Calculated properties

At the r2SCAN level, the (10-11) surface of DyZn5 in P6/mmm (ending in half a plane of Zn over Zn and DyZn2) shows a surface energy σ of 1.4 J m⁻².